First-principles data

| Compound | Symmetry | System | Method | Remark | Result |
|---|---|---|---|---|---|
| F⁻ formation from gaseous WSF$_3$ by electron-induced ion-pair dissociation, leaving WSF$_2$⁺ | - | - | B2GP-PLYP-D3(BJ)//ωB97X-D3(BJ) | not checked against measurements; spin-contaminated | 0 K thermochemical limit for the reaction 10.32 eV |
| gas-phase ion-pair formation e⁻ + AlMe2(SiCl3) → AlMe(SiCl3)⁺ + CH3⁻ + e⁻ | - | - | CCSD(T)//ωB97X-D3(BJ) | not checked against measurements | 0 K thermochemical limit for the reaction 10.09 eV |
| W(110) (clean surface) | - | ordered monolayer of the phosphonic acid C8H19O3P (R-PO(OH)2 → RPO3* + H2, R = octyl), molecular coverage 4.04 nm⁻², 2 per periodic cell | rev-vdW-DF2 | not checked against measurements | ΔE$_{rxn}$ per molecule (vs uncoated surface + gas, negative if favourable) -3.93 eV; ΔE$_{rxn}$ per unit area (vs uncoated surface + gas, negative if exothermic) -15.9 eV/nm²; work function Φ of the uncoated substrate 5.07 eV |
| clean silicon (001) 2×1 surface with one carbon atom in the nearest like top-layer site not bonded to the site | - | reaction Si2H6(g) → Si2H5* + H* (dissociative adsorption) at the two atoms of one dimer (bare Si and bare Si), surface supercell of 2.36 nm² | transition-state theory on rev-vdW-DF2//r²SCAN+rVV10 | r2SCAN+rVV10 missed its lab check on barriers | log10 of the reaction rate per free site in s⁻¹ from the gas at 1 Torr and 400 °C 3.7; log10 of the reaction rate per free site in s⁻¹ from the gas at 1 Torr and 600 °C 3.3; log10 of the reaction rate per free site in s⁻¹ from the gas at 1 Torr and 800 °C 3.1; log10 of the reaction rate per free site in s⁻¹ from the gas at 1 Torr and 1000 °C 2.9; log10 of the rate constant in s⁻¹ from the adsorbed state at 400 °C 10.6; log10 of the rate constant in s⁻¹ from the adsorbed state at 600 °C 10.9 |
| InAs (F-43m) with Zn on 6.25% of the In sites (1.1×10²¹ cm⁻³) | - | periodic array of neutral dopants, at the undoped r2SCAN+rVV10 lattice, no spin-orbit coupling | HSE06 on r²SCAN geometries | not checked against measurements | ε$_v$ − ε$_F$ for the undoped host with a jellium background at matched hole concentration 0.299 eV |
| amorphous phase of In-Ga-Zn-O with 3:2:1 cation stoichiometry | - | In atom (bonded to 6 O; 3.61 Å from the defect) at interstitial H (charge +1; as a hydroxyl; nearest metals In at 2.5 Å, In at 2.7 Å, In at 2.7 Å, In at 2.9 Å and Ga at 2.9 Å) | HSE06 on r²SCAN geometries | such values missed their lab check, which had only other elements; a learned potential made the glass | nuclear quadrupole interaction constant C_Q(¹¹⁵In) -50 MHz |
| clean NiAl(110) slab | - | O atom (bonded to C and Si) of intact adsorbed Si(OEt)4, adsorbed at a surface density of 1.08 × 10¹⁴ per cm² | PBEsol ΔSCF on r²SCAN+rVV10 geometries | not checked against measurements; partly dissociated, with a bond stretched by over 18%; the hole is probably overscreened in this small cell | core-level O 1s binding-energy shift (relative to O bonded to C and Si in gaseous Si(OEt)4, after adding the adsorbate-free surface's work function) -0.60 eV |
| Cu(111) + 6.1 O/nm² (adsorbed on the bare surface) | - | reaction H2O(g) → O(surface) + H2(g), cell area 0.66 nm² | rev-vdW-DF2//r²SCAN+rVV10 | r2SCAN+rVV10 missed its lab check | mean ΔE$_{rxn}$ from zero up to this coverage 0.87 eV |
| amorphous In-Zn oxide (In:Zn = 1:1) | - | Zn atom (bonded to 4 O; 2.01 Å from the defect) at an O vacancy (charge +2; the missing O was bonded to 1 In and 3 Zn; nearest metals Zn at 2.0 Å, Zn at 2.2 Å, Zn at 2.5 Å, In at 2.6 Å and Zn at 3.4 Å) | HSE06 on r²SCAN geometries | such values missed their lab check; a learned potential made the glass | ⁶⁷Zn C_Q -22.0 MHz |
| CH$_3$CH(CH$_3$)CH$_3$ on Al-terminated γ-TiAl(110) | - | - | detailed balance with unit sticking on optB88-vdW//rev-vdW-DF2 | the same calculation in rev-vdW-DF2 missed its lab check on binding energies | log₁₀ of the desorption rate coefficient in s⁻¹ at 200 °C 11.2; log₁₀ of the desorption rate coefficient in s⁻¹ at 300 °C 11.8; log₁₀ of the desorption rate coefficient in s⁻¹ at 400 °C 12.1 |
| InGaZnO$_4$ in a low-density amorphous state at 4.75 g/cm³ | - | O atom (neighbours Ga at 1.80 Å (which has 4 O), Zn at 1.91 Å (4 O), In at 2.10 Å (5 O)), defect-free, melt-quenched sample 2, broadened by 1 eV, energy scale aligned to the experimental peak of ZnO | r²SCAN with half a core hole | not checked against measurements; a learned potential made the glass | cross section at the 1st of 2 maxima in the O K-edge NEXAFS spectrum 1.04 Mb; σ$_{abs}$ at O K-edge peak 2 of 2 0.54 Mb |
| process H$_2$O + SiF$_3$(OS(O)$_2$(OH)) → H$_2$SO$_4$ + SiF$_3$(OH) in the aqueous phase | - | pure water as a continuum only, non-dissociated solutes at 1 mol/L | ωB97M-V/SMD//B3LYP-D4 | checked against only a few measurements | ΔG of reaction (25 °C) -49.6 kJ/mol; E$_{el}$(products) − E$_{el}$(reactants) -33.6 kJ/mol |
| cyclo[CCH$_2$CHCHCHCHCH$_2$CH] on Al-terminated θ-CuAl$_2$(001) | - | - | r²SCAN+rVV10//rev-vdW-DF2 | the same calculation in rev-vdW-DF2 missed its lab check | E$_{form}$ using CH$_4$ gas and H$_2$ gas as references 9.39 eV |
| hydroxylated alpha-Al$_2$O$_3$ (0001) surface with 15.3 bridging OH groups per square nanometre | - | reaction O-H* + SiMe3(NHSiMe3) → O-SiMe3* + SiMe3(NH2) (first ligand exchange), surface supercell of 1.37 nm² | HSE06-D3(BJ)//r²SCAN+rVV10 | r2SCAN+rVV10 missed its lab check on barriers | energy barrier measured from the adsorbed state 2.18 eV; E$_{TS}$ − E(separated reactants) 1.23 eV; reverse activation barrier measured from the adsorbed final state 2.40 eV; energetic span δE, max(E$_j$ − E$_i$) with state j after state i, desorption included 2.18 eV |
| hydrogenated a-SiCN containing 39 atom % H (Si$_{36}$N$_{22}$C$_{28}$H$_{54}$ supercell) | - | reaction Si-N + H2 → Si-H + H-N of one molecule with one Si-N bond, for a single 1.79 Å bond selected for its low transition-state energy, attacked Si coordinated by 1 N and 3 C, leaving N by 3 Si at 106° and 115° to that bond | r²SCAN+rVV10 | this method missed its lab check on reaction energies; the glass is a bond-switching model | reaction free energy ΔG (T = 25 °C, p = 1 bar for each gas) 0.74 eV; reaction free energy ΔG (T = 400 °C, p = 1 bar for each gas) 1.22 eV; reaction free energy ΔG (T = 900 °C, p = 1 bar for each gas) 1.87 eV |
| amorphous phase of In-Ga-Zn-O with 5:1:6 cation stoichiometry | - | O atom (neighbours In at 2.09 Å (which has 4 O), In at 2.31 Å (4 O), In at 2.31 Å (6 O), In at 2.43 Å (6 O); 2.53 Å from the defect) at an O vacancy holding one H (charge +1; as H on metal; the missing O was bonded to 2 In and 2 Zn; nearest metals Zn at 1.9 Å, In at 2.0 Å, In at 2.2 Å, Zn at 2.4 Å and Zn at 3.0 Å) | DFT (r2SCAN) | such values missed their lab check; a learned potential made the glass; the sign means little, as η is near 1 | ¹⁷O quadrupolar coupling constant C_Q 2.30 MHz; electric field gradient asymmetry parameter 0.91 |
| B1 magnesium oxide | - | O$_{\mathrm{i}}$ defect, charge -1, spin 1/2, about D3d symmetry, nucleus: O with 6 Mg at 2.00 to 2.25 Å, 2.47 Å from the atom with the most spin, mean of 6 alike | PBEsol on HSE06 geometries | this charge is never the stable one | isotropic part of the ¹⁷O hyperfine tensor -8.73 MHz; electron–nuclear dipolar coupling constant T for ¹⁷O (A∥ = A$_{iso}$ + 2T) -2.82 MHz; ¹⁷O nuclear quadrupole coupling e²Qq/h 1.66 MHz; spin density integrated over the atom's Voronoi cell 0.016 electrons |
| surface reaction CH$_3$NHCH* → CH$_3$NHC* + H* on the Si-terminated MnP-type RhSi(011) surface (axes b < a < c) | - | - | r²SCAN+rVV10//rev-vdW-DF2 | the same calculation in rev-vdW-DF2 missed its lab check | E$_a$ from the adsorbed reactant 1.51 eV |
| Ag (silver) | Fm-3m | atomic Cl_ads on the (111) face, Cl in an hcp site at the close-packed B-type step (triangular microfacet) of unreconstructed vicinal (332), coordinated to 1 step-edge Ag and 2 terrace Ag, terrace width 13.2 Å, one Cl per 8.6 Å of step | DFT-PBEsol | - | height relative to the unrelaxed step edge 1.93 Å; lateral offset from the unrelaxed step edge toward the lower terrace -1.56 Å; shortest Cl-Ag interatomic distance 2.56 Å |
| baddeleyite-type hafnia | - | Sc$_{\mathrm{Hf}}$–Si$_{\mathrm{Hf}}$ pair, charge -1, C1 symmetry, atom: the defect's Si, with 4 O as neighbours | DFT (r2SCAN) | - | single-atom spring constant k$_{max}$ along the stiffest direction with all other atoms clamped 40.7 eV/Å²; on-site force constant along the intermediate principal axis (all other atoms fixed) 35.8 eV/Å²; self-force constant along the softest principal axis with the rest of the lattice frozen 27.9 eV/Å² |
| reaction [Cd(H$_2$O)$_7$]²⁺ + Cl⁻ ⇌ [CdCl(H$_2$O)$_5$]⁺ + 2 H$_2$O in aqueous solution | - | - | r²SCAN-D4/SMD//B3LYP-D4 with no outer waters | the same calculation in ωB97M-V/SMD missed its lab check; the method's mean absolute error on like measurements is 8.8 log units | log10 of the stability constant at 25 °C 11.1 |
| near-interfacial Cu-on-In defect (H added) in Al$_2$O$_3$ (amorphous) on In$_2$O$_3$(001) (bixbyite) | - | in bixbyite In$_2$O$_3$, 3.7 Å from interface 1 | HISS | one site in one model; shallow levels aren't counted | stable defect charge at E$_F$ = 0, with E$_F$ measured from the VBM of bixbyite In$_2$O$_3$ 1 e; ground-state defect charge q for ε$_F$ at the conduction-band minimum of In$_2$O$_3$ (bixbyite) 0.00 e |
| wurtzite AlN with Li on 4.17% of the cation sites and Ti on 8.33% of the cation sites | - | stress-free, one quasi-random Al42Ti4Li2N48 cell, single domain | DFT (LDA) | the same calculation in r2SCAN+rVV10 missed its lab check | d33 8.5 pm/V; d31 -3.3 pm/V; d15 -2.9 pm/V; effective thin-film piezoelectric constant d33,f, clamped in plane, along c 5.90 pm/V |
| water-solvated Ge(GeH$_3$)$_3$-OGeH$_3$ | - | before reaction begins at the bond denoted by the dash | ωB97M-V/SMD//B3LYP-D4 | - | Ge(central)–O(leaving) Wiberg index 0.74; IAO-derived charge of the germanium center 0.45 e; IAO charge q(O) of the leaving atom -0.94 e; ε$_{HOMO}$ -8.904 eV; LUMO level (possibly a diffuse orbital) 1.010 eV |